compound & case & method & remark & electric quadrupole interaction constant C_Q(⁶⁷Zn) [MHz] \\
\hline
amorphous InGaZnO4 of low density (5.53 g/cm³) & Zn atom (bonded to 5 O; 2.22 Å from the defect) at an O vacancy holding one H (charge +1; as H on metal; the missing O was bonded to 3 Ga and 1 Zn; nearest metals Ga at 2.1 Å, Zn at 2.2 Å, Ga at 2.4 Å, Ga at 2.5 Å and Ga at 3.1 Å) & LAK on r2SCAN geometries & such values missed their lab check; a learned potential made the glass; the structure isn't a minimum in HSE06 & 24.7 \\